DFT results

[HISS] Mn3Fe4 in C2/m, (110) surface, 7.6 Å film (remark: doubtful: the result may owe much to the strain of another method's geometry): WF = 3.90 eV
[r2SCAN+D4+SOC] In6Ga2P2As5Te in P3m1, far pair (remark: doubtful: it includes the strain energy of another functional's geometry): E(pair) − E(isolated defects) = 0.264 eV
[r2SCAN+rVV10+SOC] Sn5Ge4Si3 in Pm, #6, neutral Si-site vacancy (next to 4 Sn), 24-atom cell, chemical potentials of the pure elements (remark: doubtful: it includes the strain energy of another functional's geometry): energy of formation = 0.97 eV
[r2SCAN] Rb2BaCd2Se3S in Cm, #8 (remark: doubtful: the cell and its end members may not have kept one structure): mixing energy relative to Rb2BaCd2Se4 and Rb2BaCd2S4 in the C2/m structure = 7.406 meV atom⁻¹
[r2SCAN] VPd2NiGe2 in P21/m, (100) surface, 6.2 Å film: mean nearest-neighbor separation = 2.507 Å, film thickness t from the outermost nuclear positions = 4.085 Å, minimum nearest-neighbour distance = 2.404 Å
[vdW-DF-cx] Mg2Ag3In in P-3m1, (10-10) surface, 16.2 Å film: calculated band gap = 0.00 eV
[r2SCAN+rVV10] monoclinic LaPO4, neutral H interstitial, 24-atom cell, chemical potentials of the pure elements: energy of formation = 3.43 eV
[r2SCAN+D3(BJ)-ATM] MgScPd4Ga2 in R-3m, #166, neutral Sc on the Pd site (next to 4 Ga, 3 Mg and 1 Sc), 32-atom cell, chemical potentials of the pure elements (remark: doubtful): energy of formation = 0.96 eV
[PBEsol] LaRhGeO in P4/nmm, (100) surface, 8.2 Å film (remark: doubtful): near-Fermi-level density of states (DOS, window half-width ≈ 0.2 eV) = 0.387 states/eV per atom
[r2SCAN+D4] NaCaClBr2 in Cmcm, #63, neutral Na on the Ca site, 30-atom supercell: total spin moment ms of the cell = 1 μ_B, largest on-site spin moment = 0.135 μ_B
[r2SCAN] Ti4WIn3 in P4/mmm, neutral In-on-W antisite, 32-atom cell: near-Fermi-level density of states (DOS, window half-width ≈ 0.4 eV) = 0.701 states/eV per atom
[TM] InGa2Al5N8 in Pmm2, #25, neutral N-site vacancy (site 3 of 6), 32-atom cell, chemical potentials of the pure elements (remark: doubtful: it includes the strain energy of another functional's geometry): energy of formation = 4.18 eV